Computed values

1. hydroxylated α-Al2O3(0001) (15.3 bridging OH/nm²), surface O atom (bonded to H and 2 Al, and to Al of the adsorbate; donating 2 H bonds to O; 0.1 Å above the adsorbate-free surface's top heavy atom) beside intact adsorbed Al(OMe)3, coverage 0.73 × 10¹⁴ cm⁻²: PBEsol ΔSCF on r2SCAN+rVV10 geometries (remark: its lab check passed, but had no case like this) EB(O 1s) (adsorbate-free surface E_vac = 0, calibrated to one experimental line) 536.76 eV, XPS chemical shift of O 1s from the substrate component 2.42 eV
2. hydroxyl-terminated monoclinic HfO2 (-111) (terminal OH: 2.3 nm⁻², bridging OH: 2.3 nm⁻², H2O: 2.3 nm⁻²), surface O atom (bonded to 2 H and Hf; donating an H bond to Cl; 0.2 Å above the adsorbate-free surface's top heavy atom) beside reacted HCl (split into Cl (on Hf) and H (on O)), coverage 0.76 × 10¹⁴ cm⁻²: HSE06 ΔSCF on r2SCAN+rVV10 geometries (remark: its lab check passed, but had no case like this; other products may be lower) EB(O 1s) (adsorbate-free surface E_vac = 0, calibrated to one experimental line) 538.59 eV, XPS chemical shift of O 1s from the substrate component 3.86 eV
3. α-cristobalite SiO2(101) with 4.9 single silanols per nm², O atom (in Cl2HOV; bonded to H and V; accepting an H bond from O) of the adsorbed product of the step O-VCl3* + H2O + H2O → O-VCl2(OH)* + HCl + H2O (earlier: VCl4 binds at O-H and loses Cl as HCl), coverage 0.61 per nm²: r2SCAN ΔSCF on r2SCAN+rVV10 geometries (remark: its lab check passed, but had no case like this; the product may have lower forms) EB(O 1s) (adsorbate-free surface E_vac = 0, calibrated to one experimental line) 537.91 eV, XPS chemical shift of O 1s from the substrate component -0.06 eV, initial-state component of the O 1s binding energy shift with respect to the substrate line 0.55 eV, final-state contribution to the O 1s core-level shift relative to the substrate peak -0.61 eV
4. clean m-ZrO2(-111), O atom (bonded to H and O; donating an H bond to O) of intact adsorbed H2O2, coverage 0.75 × 10¹⁴ cm⁻²: HSE06 ΔSCF on r2SCAN+rVV10 geometries (remark: its lab check passed, but had no case like this; at best metastable, as a reacted form is lower; less sure, as electrons probably drifted into a level that the hole pulls down) EB(O 1s) (adsorbate-free surface E_vac = 0, calibrated to one experimental line) 538.31 eV, XPS chemical shift of O 1s from the substrate component 3.13 eV
5. Ru(0001)-(2×2) with 0.25 ML of O in hcp sites, surface O atom (bonded to 3 Ru, and to Hf of the adsorbate; 0.1 Å above the adsorbate-free surface's top heavy atom) beside intact adsorbed Hf(OtBu)4, coverage 0.57 × 10¹⁴ cm⁻²: RPBE ΔSCF on r2SCAN+rVV10 geometries (remark: its lab check passed, but had no case like this; a bond of the surface opens) EB(O 1s) (EF = 0, calibrated to one experimental line) 530.61 eV
6. Si(110), with one H on each top Si atom, O atom (bonded to 2 Si of the surface) of reacted N2O (split into N2 (with no bond to the surface) and O (on Si)), coverage 0.80 per nm²: PBEsol ΔSCF on r2SCAN+rVV10 geometries (remark: other products may be lower) EB(O 1s) (adsorbate-free surface E_vac = 0, calibrated to one experimental line) 536.00 eV
7. hydroxylated (001) face of anatase-phase TiO2 bearing 4.7 terminal OH groups per square nanometer, surface O atom (bonded to Ti, and to Ta of the adsorbate; accepting an H bond from O; 0.3 Å above the adsorbate-free surface's top heavy atom) beside reacted Ta(NMe2)5 (turned into C10H31N5Ta (with H from the slab, on O)), coverage 0.78 × 10¹⁴ cm⁻²: r2SCAN ΔSCF on r2SCAN+rVV10 geometries (remark: its lab check passed, but had no case like this; the real surface's full reconstruction is left out; other products may be lower) EB(O 1s) (adsorbate-free surface E_vac = 0, calibrated to one experimental line) 535.29 eV, XPS chemical shift of O 1s from the substrate component -0.36 eV, initial-state component of the O 1s binding energy shift with respect to the substrate line -0.51 eV, final-state contribution to the O 1s core-level shift relative to the substrate peak 0.15 eV
8. In2O3(111) (bixbyite, hydroxylated, bridging OH: 3.4 nm⁻²), surface O atom (bonded to In, and to Zr of the adsorbate; 0.6 Å above the adsorbate-free surface's top heavy atom) beside the adsorbed product of the step O-H* + ZrCp(NMe2)3 → O-Zr(C5H5)(NMe2)2* + HNMe2, coverage 0.56 × 10¹⁴ cm⁻²: r2SCAN ΔSCF on r2SCAN+rVV10 geometries (remark: its lab check passed, but had no case like this; the product may have lower forms) EB(O 1s) (adsorbate-free surface E_vac = 0, calibrated to one experimental line) 534.17 eV, XPS chemical shift of O 1s from the substrate component 0.30 eV, initial-state component of the O 1s binding energy shift with respect to the substrate line 0.10 eV, final-state contribution to the O 1s core-level shift relative to the substrate peak 0.20 eV
9. amorphous Ta2O5 surface with OH at an areal density of 4.7 nm⁻², surface O atom (bonded to 2 Ta, and to Ti of the adsorbate; 3.2 Å below the adsorbate-free surface's top heavy atom) beside the adsorbed product of the step O-H* + O-Ti(NMe2)3* → (O)2Ti(NMe2)2* + HNMe2 (earlier: Ti(NMe2)4 binds at O-H and loses NMe2 as HNMe2), coverage 0.79 × 10¹⁴ cm⁻²: r2SCAN ΔSCF on r2SCAN+rVV10 geometries (remark: its lab check passed, but had no case like this; one small patch, and a learned potential made the glass; the surface is metastable, as it has a lower form; the product may have lower forms) EB(O 1s) (adsorbate-free surface E_vac = 0, calibrated to one experimental line) 535.18 eV, XPS chemical shift of O 1s from the substrate component -0.05 eV, initial-state component of the O 1s binding energy shift with respect to the substrate line 0.01 eV, final-state contribution to the O 1s core-level shift relative to the substrate peak -0.06 eV
10. adsorbate-free β-Ga2O3(010), surface O atom (bonded to 3 Ga; level with the adsorbate-free surface's top heavy atom) beside reacted HCl (split into Cl (on Ga) and H (on O)), coverage 0.73 × 10¹⁴ cm⁻²: PBEsol ΔSCF on r2SCAN+rVV10 geometries (remark: its lab check passed, but had no case like this; the surface is metastable, as it has a lower form; other products may be lower) EB(O 1s) (adsorbate-free surface E_vac = 0, calibrated to one experimental line) 536.63 eV, XPS chemical shift of O 1s from the substrate component 0.21 eV
11. pristine (0001) facet of hexagonal-phase La2O3, O atom (bonded to Ru) of intact adsorbed RuO4, coverage 0.83 × 10¹⁴ cm⁻²: HSE06 ΔSCF on r2SCAN+rVV10 geometries (remark: its lab check passed, but had no case like this; a little less sure, as it converged slowly) EB(O 1s) (adsorbate-free surface E_vac = 0, calibrated to one experimental line) 535.26 eV
12. amorphous SiO2 between W(110) electrodes with 1.8 more O per nm², O atom (bonded to 2 Si at 1.61 to 1.67 Å with an angle of 126°; 2.4 Å from the defect's centre; 3.4 Å into the amorphous SiO2 from the electrode's outer plane) at an O vacancy (1.7 Å into the amorphous SiO2 from the electrode's outer plane) in a stack: r2SCAN ΔSCF (remark: atoms' shifts narrowly missed their lab check; one small model of the interface; the stack has a lower, rebuilt form; the oxide's binding energies are probably too high) O 1s core-electron binding energy (CEBE) from the Fermi level, with one-line calibration to experiment 531.91 eV